Computed values

compound & symmetry & functional & ΔH$_{f}$ [eV per atom] \\
\hline
CsB$_{6}$ & Pm-3m, No. 221 & r²SCAN & 0.13 \\
Cu$_{3}$Ba$_{2}$O$_{5}$ & Cmmm, No. 65 & r²SCAN & -1.62 \\
RuCo$_{3}$Lu$_{2}$ & P6$_{3}$/mmc, No. 194 & r²SCAN & -0.26 \\
V$_{2}$Zr$_{2}$C$_{3}$ & C2/m, No. 12 & r²SCAN & -0.81 \\
rosiaite-type SrSb$_{2}$O$_{6}$ & - & r²SCAN & -2.07 \\
K2P & R-3m & r²SCAN & -0.40 \\
Zr$_{2}$S & Pnnm, No. 58 & PBEsol & -1.25 \\
RaSbO$_{2}$Cl & Cmcm, No. 63 & r2SCAN+rVV10 & -2.33 \\
PbHf$_{3}$C$_{2}$ & P6$_{3}$/mmc, No. 194 & r²SCAN & -0.88 \\
Mo$_{2}$MgO$_{4}$ & Fd-3m, No. 227 & HSE06 & -1.98 \\
CoTl$_{2}$F$_{4}$ & I4/mmm, No. 139 & r²SCAN & -2.07 \\
TaTiAlO$_{6}$ & P4$_{2}$nm, No. 102 & r²SCAN & -3.24 \\
Ra$_{2}$GeS$_{4}$ & Pnma, No. 62 & r2SCAN+rVV10 & -1.68 \\
TlFeO3 & Pnma & r2SCAN+U & -1.26 \\
NbErN$_{2}$ & P6$_{3}$/mmc, No. 194 & r2SCAN+rVV10 & -1.84 \\
TiZr$_{2}$C$_{2}$ & C2/m, No. 12 & r²SCAN & -0.83 \\